Simulation summary

Calculations on K2PdCl4F2 (No. 139) with r²SCAN shifted to the HSE06 gap yield a refractive index at long wavelengths of 1.88, an electronic permittivity of 3.55, a refractive index at 589 nm of 1.99, a birefringence at long wavelengths of 0.265, a birefringence at 589 nm of 0.357 and an onset of direct absorption at 1 per μm of 3.21 eV.